First-principles data

When triclinic ZrTi3S8 in P1 is calculated with HSE06, the calculated E_gap is 0.98 eV.